Simulation summary

With r²SCAN, we obtain for the $\mathrm{Nb_{W}}$ defect (site 1 of 3) in W$_{3}$Rh$_{5}$ (Amm2, No. 38) (1 out of 12) a lattice constant a of 4.395 Å, a lattice constant b of 5.480 Å, a lattice constant c of 9.567 Å, a mean distance from the doped site to its 12 nearest neighbours of 2.749 Å and a change in volume per atom of 0.383 %. With r2SCAN+SOC, we obtain for Mg$_{2}$RhSi(10$\bar{1}$0) surface (P6$_{3}$/mmc, No. 194) (d$_{slab}$ = 7.2 Å) a work function of 3.73 eV. Calculations on a neutral Mo vacancy (next to 6 S) in Mo3S3Se2Te (P3m1) (36-atom cell, from the pure elements) with r2SCAN+D3(BJ) yield a formation energy of 6.65 eV. Calculations on the $\mathrm{In_{Ti}}$ defect in cubic titanium trialuminide (1 out of 8) with PBEsol yield a substitution energy of 2.85 eV. Calculations on americium trichloride (AmCl$_{3}$) (P6$_{3}$/m, No. 176) with r²SCAN yield a net magnetic moment of 1.50 μB per atom. With HSE06, we obtain for the (110) surface of NbNi2Al3 (P4/mmm) (8.1 Å film) a work function of 4.58 eV. Calculations on cupric molybdate (CuMoO$_{4}$) (Cmcm, No. 63) with PET-OMat-S (machine-learned potential) yield a bulk modulus of 53 GPa. In the lab, CuMoO4 (γ, P-1) shows a bulk modulus of 62 GPa (second-order Birch-Murnaghan fit, B' fixed at 4, high-pressure powder XRD). With HSE06, we obtain for a neutral Rh vacancy (5-fold site) in SrRh6Ge3Si (P-6m2) (33-atom cell) a density of states within about 0.4 eV of the Fermi level of 0.275 states/eV per atom. With r²SCAN, we obtain for L12 Pt$_{3}$Sn (Pm$\bar{3}$m, No. 221) a density of states within about 0.4 eV of the Fermi level of 0.318 states/eV per atom. Calculations on the $\mathrm{Na_{Zr}}$ defect (site 1 of 3) in HfZr$_{3}$Sn$_{2}$N$_{2}$ (P3m1, No. 156) (1 out of 12) with optB88-vdW yield a density of states within about 0.4 eV of the Fermi level of 0.458 states/eV per atom. With PBEsol, we obtain for Se substituting for S (site 2 of 4) in Ag2ZnSiS4 (Pc) (1 in 16) a substitution energy of 0.37 eV. With r²SCAN, we obtain for a neutral Ba vacancy in Ba3SnN (P63/mmc) (30-atom cell) a mean outward shift of the defect site's first shell of neighbours of 0.255 Å and a largest shift of a host atom of 0.287 Å.